First-principles data

compound & space group & system & method & remark & result \\
\hline
rutile TiO2 & P42/mnm & vanadium-on-Ti substitution, charge 0, spin 1/2, about C2v symmetry, nucleus: Ti with 6 O at 1.90 to 2.01 Å, 2.92 Å from the atom with the most spin, mean of 2 alike & HSE06 hybrid DFT & hardly checked against measurements for such a metal; its structure isn't quite that of the measured centre & ⁴⁷Ti Fermi contact term a_iso -5.40 MHz; ⁴⁷Ti anisotropic hyperfine coupling b (A∥ = a + 2b) 0.19 MHz \\
monoclinic ZrO2 & P21/c & F on O's site next to Ti on Zr's site, charge 0, spin 1/2, on the O site with 3 Zr at a mean 2.09 Å, about C1 symmetry, nucleus: Ti with 6 O at 2.03 to 2.27 Å and 1 F at 2.14 Å, part of the defect and with the most spin & HSE06 hybrid DFT & transition-metal guests' couplings missed their lab check; much of the isotropic part may be the PAW potential's error; the orbital term is left out, and may be large & ⁴⁷Ti Fermi contact term a_iso 45.5 MHz \\
tetragonal SrTiO3 & I4/mcm & vanadium-on-Ti substitution, charge -1, spin 1, about C1 symmetry, nucleus: Ti with 6 O at 1.84 to 2.04 Å, 3.85 Å from the atom with the most spin & r²SCAN on HSE06 geometries & hardly checked against measurements for such a metal; some of the distortion may be the host's own; in a test radical the isotropic part was over 25% off the all-electron value & ⁴⁷Ti Fermi contact term a_iso 0.89 MHz; ⁴⁷Ti anisotropic hyperfine coupling b (A∥ = a + 2b) -0.24 MHz \\